Task: estimate the HSE06 on r²SCAN geometries result for an In atom (neighbours O at 2.06, 2.08, 2.18 and 2.25 Å; nearest metal In at 3.05 Å; 1.88 Å from the defect) at an O vacancy (charge +1; the missing O was bonded to 2 In and 1 Ga; nearest metals In at 1.9 Å, In at 2.2 Å, Ga at 2.9 Å, Ga at 3.2 Å and Zn at 3.2 Å) in reduced-density amorphous InGaZnO₄ (ρ = 5.53 g cm⁻³) (remark: not checked against measurements; a learned potential made the glass; this method's Ga and In couplings were 30 to 70% too small in two measured radicals; the isotropic part lacks core polarization; this form is never the stable one in HSE06).
Answer: isotropic ¹¹⁵In hyperfine coupling 1690 MHz, principal ¹¹⁵In hyperfine value (smallest in size) 1613 MHz, principal ¹¹⁵In hyperfine value (middle in size) 1618 MHz and principal ¹¹⁵In hyperfine value (largest in size) 1838 MHz

Q: What does LAK on r²SCAN geometries give for an In atom (neighbours O at 2.12, 2.13, 2.21, 2.24 and 2.25 Å; nearest metal Zn at 2.90 Å; 4.15 Å from the defect) at an O vacancy (charge +1; the missing O was bonded to 1 In and 3 Zn; nearest metals Zn at 1.8 Å, Zn at 2.0 Å, Zn at 2.4 Å, In at 2.6 Å and Zn at 3.1 Å) in amorphous In-Zn oxide (In:Zn = 1:3) (remark: not checked against measurements; a learned potential made the glass; it may ionize in a larger cell; the isotropic part lacks core polarization; this form is never the stable one in HSE06)?
A: The isotropic ¹¹⁵In hyperfine coupling is 64.8 MHz, the principal ¹¹⁵In hyperfine value (smallest in size) is 63.7 MHz, the principal ¹¹⁵In hyperfine value (middle in size) is 63.8 MHz and the principal ¹¹⁵In hyperfine value (largest in size) is 66.9 MHz.

Task: estimate the LAK on r²SCAN geometries result for an In atom (neighbours O at 2.01, 2.08, 2.18, 2.23 and 2.24 Å; nearest metal Zn at 2.93 Å; 5.02 Å from the defect) at an O vacancy (charge +1; the missing O was bonded to 1 In, 1 Ga and 2 Zn; nearest metals Zn at 1.8 Å, Zn at 1.8 Å, In at 2.6 Å, Ga at 2.9 Å and Zn at 3.5 Å) in amorphous In-Ga-Zn oxide (In:Ga:Zn = 5:1:6) (remark: not checked against measurements; a learned potential made the glass; it may ionize in a larger cell; the isotropic part lacks core polarization; this form is never the stable one in HSE06).
Answer: isotropic ¹¹⁵In hyperfine coupling 73.2 MHz, principal ¹¹⁵In hyperfine value (smallest in size) 70.1 MHz, principal ¹¹⁵In hyperfine value (middle in size) 70.3 MHz and principal ¹¹⁵In hyperfine value (largest in size) 79.2 MHz

Task: estimate the r²SCAN result for an In atom (neighbours O at 2.12, 2.13, 2.18, 2.19 and 2.29 Å; nearest metal Ga at 3.06 Å; 5.94 Å from the defect) at an O vacancy holding one H (charge 0; as H on metal; the missing O was bonded to 3 In; nearest metals In at 1.9 Å, In at 2.1 Å, Ga at 3.2 Å, In at 3.3 Å and In at 3.5 Å) in a-InGaO (In:Ga = 1:1) (remark: not checked against measurements; a learned potential made the glass; it may ionize in a larger cell; this method's Ga and In couplings were 30 to 70% too small in two measured radicals; the isotropic part lacks core polarization; this form is never the stable one in HSE06).
Answer: isotropic ¹¹⁵In hyperfine coupling 126 MHz, principal ¹¹⁵In hyperfine value (smallest in size) 125 MHz, principal ¹¹⁵In hyperfine value (middle in size) 126 MHz and principal ¹¹⁵In hyperfine value (largest in size) 126 MHz

Task: estimate the r²SCAN result for an In atom (neighbours O at 2.08, 2.13, 2.14 and 2.19 Å; nearest metal Zn at 3.09 Å; 1.88 Å from the defect) at an O vacancy (charge +1; the missing O was bonded to 4 In; nearest metals In at 1.9 Å, In at 2.1 Å, In at 2.5 Å, Zn at 2.9 Å and In at 2.9 Å) in amorphous In-Zn oxide (In:Zn = 1:2) (remark: not checked against measurements; a learned potential made the glass; it may ionize in a larger cell; this method's Ga and In couplings were 30 to 70% too small in two measured radicals; the isotropic part lacks core polarization; this form is never the stable one in HSE06).
Answer: isotropic ¹¹⁵In hyperfine coupling 937 MHz, principal ¹¹⁵In hyperfine value (smallest in size) 905 MHz, principal ¹¹⁵In hyperfine value (middle in size) 913 MHz and principal ¹¹⁵In hyperfine value (largest in size) 993 MHz

Q: What does HSE06 on r²SCAN geometries give for an In atom (neighbours O at 2.07, 2.17, 2.17, 2.17 and 2.29 Å; nearest metal Zn at 3.19 Å; 4.63 Å from the defect) at an O vacancy (charge +1; the missing O was bonded to 4 In; nearest metals In at 2.0 Å, In at 2.4 Å, In at 2.6 Å, In at 2.6 Å and Zn at 3.3 Å) in amorphous In-Ga-Zn oxide (In:Ga:Zn = 5:1:3) (remark: not checked against measurements; a learned potential made the glass; it may ionize in a larger cell; this method's Ga and In couplings were 30 to 70% too small in two measured radicals; the isotropic part lacks core polarization)?
A: The isotropic ¹¹⁵In hyperfine coupling is 148 MHz, the principal ¹¹⁵In hyperfine value (smallest in size) is 144 MHz, the principal ¹¹⁵In hyperfine value (middle in size) is 145 MHz and the principal ¹¹⁵In hyperfine value (largest in size) is 156 MHz.

Task: estimate the HSE06 on r²SCAN geometries result for an In atom (neighbours O at 2.01, 2.11, 2.11 and 2.19 Å; nearest metal In at 3.05 Å; 2.18 Å from the defect) with the most spin in its sphere at an O vacancy (charge +1; the missing O was bonded to 4 In; nearest metals In at 2.2 Å, In at 2.2 Å, In at 2.3 Å, In at 2.3 Å and In at 3.4 Å) in In-Ga-Zn oxide (amorphous, 10:1:1 metal atomic ratio) (remark: not checked against measurements; a learned potential made the glass; it may ionize in a larger cell; this method's Ga and In couplings were 30 to 70% too small in two measured radicals; the isotropic part lacks core polarization; this form is never the stable one in HSE06).
Answer: isotropic ¹¹⁵In hyperfine coupling 1599 MHz, principal ¹¹⁵In hyperfine value (smallest in size) 1550 MHz, principal ¹¹⁵In hyperfine value (middle in size) 1552 MHz and principal ¹¹⁵In hyperfine value (largest in size) 1697 MHz

Task: estimate the r²SCAN result for an In atom (neighbours O at 2.03, 2.06, 2.14 and 2.17 Å; nearest metal In at 3.16 Å; 2.7 Å from the defect) at an O vacancy (charge +1; the missing O was bonded to 2 In, 1 Ga and 1 Zn; nearest metals Ga at 2.0 Å, Zn at 2.5 Å, In at 2.7 Å, In at 3.1 Å and In at 3.6 Å) in In-Ga-Zn oxide (amorphous, 3:2:1 metal atomic ratio) (remark: not checked against measurements; a learned potential made the glass; it may ionize in a larger cell; this method's Ga and In couplings were 30 to 70% too small in two measured radicals; the isotropic part lacks core polarization; this form is never the stable one in HSE06).
Answer: isotropic ¹¹⁵In hyperfine coupling 151 MHz, principal ¹¹⁵In hyperfine value (smallest in size) 147 MHz, principal ¹¹⁵In hyperfine value (middle in size) 147 MHz and principal ¹¹⁵In hyperfine value (largest in size) 160 MHz

Task: estimate the r²SCAN result for an In atom (neighbours O at 2.11, 2.13, 2.15, 2.18 and 2.19 Å; nearest metal In at 3.01 Å; 2.7 Å from the defect) at an O vacancy (charge +1; the missing O was bonded to 3 In; nearest metals In at 1.8 Å, In at 2.3 Å, In at 2.7 Å, In at 3.8 Å and In at 3.9 Å) in In-Ga-Zn oxide (amorphous, 4:1:1 metal atomic ratio) (remark: not checked against measurements; a learned potential made the glass; it may ionize in a larger cell; this method's Ga and In couplings were 30 to 70% too small in two measured radicals; the isotropic part lacks core polarization; this form is never the stable one in HSE06).
Answer: isotropic ¹¹⁵In hyperfine coupling 203 MHz, principal ¹¹⁵In hyperfine value (smallest in size) 196 MHz, principal ¹¹⁵In hyperfine value (middle in size) 196 MHz and principal ¹¹⁵In hyperfine value (largest in size) 216 MHz

Q: What does r²SCAN give for an In atom (neighbours O at 2.10, 2.12, 2.19, 2.23, 2.26 and 2.38 Å; nearest metal Ga at 2.98 Å; 4.91 Å from the defect) at an O vacancy (charge +1; the missing O was bonded to 2 Ga and 1 Zn; nearest metals Ga at 1.8 Å, Zn at 2.0 Å, In at 2.5 Å, Ga at 3.0 Å and Zn at 3.2 Å) in In-Ga-Zn oxide (amorphous, 2:3:1 metal atomic ratio) (remark: not checked against measurements; a learned potential made the glass; it may ionize in a larger cell; this method's Ga and In couplings were 30 to 70% too small in two measured radicals; the isotropic part lacks core polarization; this form is never the stable one in HSE06)?
A: The isotropic ¹¹⁵In hyperfine coupling is 217 MHz, the principal ¹¹⁵In hyperfine value (smallest in size) is 214 MHz, the principal ¹¹⁵In hyperfine value (middle in size) is 215 MHz and the principal ¹¹⁵In hyperfine value (largest in size) is 222 MHz.

Q: What does LAK on r²SCAN geometries give for an In atom (neighbours O at 2.04, 2.06 and 2.07 Å; nearest metal Zn at 3.09 Å; 1.73 Å from the defect) with the most spin in its sphere at an O vacancy (charge +1; the missing O was bonded to 1 In and 2 Zn; nearest metals In at 1.7 Å, Zn at 2.1 Å, Zn at 2.7 Å, In at 3.6 Å and In at 3.6 Å) in a-InZnO (In:Zn = 5:1) (remark: not checked against measurements; a learned potential made the glass; the isotropic part lacks core polarization; this form is never the stable one in HSE06)?
A: The isotropic ¹¹⁵In hyperfine coupling is 3474 MHz, the principal ¹¹⁵In hyperfine value (smallest in size) is 3364 MHz, the principal ¹¹⁵In hyperfine value (middle in size) is 3366 MHz and the principal ¹¹⁵In hyperfine value (largest in size) is 3692 MHz.

Task: estimate the LAK on r²SCAN geometries result for an In atom (neighbours O at 2.03, 2.09, 2.13 and 2.19 Å; nearest metal In at 3.05 Å; 2.3 Å from the defect) at an O vacancy (charge +1; the missing O was bonded to 2 In and 2 Zn; nearest metals Zn at 2.0 Å, In at 2.1 Å, In at 2.3 Å, Zn at 2.4 Å and In at 3.2 Å) in In-Ga-Zn oxide (amorphous, 1:1:2 metal atomic ratio) (remark: not checked against measurements; a learned potential made the glass; the isotropic part lacks core polarization; this form is never the stable one in HSE06).
Answer: isotropic ¹¹⁵In hyperfine coupling 390 MHz, principal ¹¹⁵In hyperfine value (smallest in size) 375 MHz, principal ¹¹⁵In hyperfine value (middle in size) 380 MHz and principal ¹¹⁵In hyperfine value (largest in size) 415 MHz